{"formula": "CaPtSn", "sg": "Pnma", "xc": "r²SCAN+rVV10", "magnetic moment per atom [Bohr magnetons per atom]": 0.00}
{"formula": "Rb2KInF6", "sg": "I4/m", "xc": "r2SCAN meta-GGA", "magnetic moment per atom [Bohr magnetons per atom]": 0.00}
{"formula": "rhombohedral Sr2Mg2P2Te", "sg": "No. 166", "xc": "r²SCAN+rVV10", "magnetic moment per atom [Bohr magnetons per atom]": 0.00}
{"formula": "PdIn2", "sg": "I4/mcm", "xc": "r²SCAN+rVV10", "magnetic moment per atom [Bohr magnetons per atom]": 0.00}
{"formula": "YMgCd2", "sg": "Fm-3m", "xc": "DFT (PBEsol)", "magnetic moment per atom [Bohr magnetons per atom]": 0.00}
{"formula": "triclinic BaBe2Cl6", "sg": "No. 1", "xc": "r²SCAN+rVV10", "magnetic moment per atom [Bohr magnetons per atom]": 0.00}
{"formula": "rhombohedral Sr3SnS4", "sg": "No. 160", "xc": "r2SCAN meta-GGA", "magnetic moment per atom [Bohr magnetons per atom]": 0.00}
{"formula": "trigonal KLiGa2Sb2", "sg": "No. 156", "xc": "r²SCAN+rVV10", "magnetic moment per atom [Bohr magnetons per atom]": 0.00}
{"formula": "rhombohedral Li2YReO6", "sg": "No. 146", "xc": "r2SCAN meta-GGA", "magnetic moment per atom [Bohr magnetons per atom]": 0.00}
{"formula": "orthorhombic KNaSe3", "sg": "No. 36", "xc": "DFT (PBE)", "magnetic moment per atom [Bohr magnetons per atom]": 0.00}
{"formula": "monoclinic IBrCl", "sg": "No. 14", "xc": "rev-vdW-DF2", "magnetic moment per atom [Bohr magnetons per atom]": 0.00}
{"formula": "trigonal Pd2Te4Se3", "sg": "No. 157", "xc": "DFT-LDA", "magnetic moment per atom [Bohr magnetons per atom]": 0.00}
{"formula": "tetragonal Cu2TeSe", "sg": "No. 99", "xc": "r2SCAN meta-GGA", "magnetic moment per atom [Bohr magnetons per atom]": 0.00}
{"formula": "orthorhombic SrZnH", "sg": "No. 62", "xc": "r²SCAN+rVV10", "magnetic moment per atom [Bohr magnetons per atom]": 0.00}
{"formula": "V3GeN", "sg": "Cmcm", "xc": "r2SCAN meta-GGA", "magnetic moment per atom [Bohr magnetons per atom]": 0.00}
{"formula": "orthorhombic MgMnB4", "sg": "No. 65", "xc": "DFT (PBE)", "magnetic moment per atom [Bohr magnetons per atom]": 0.00}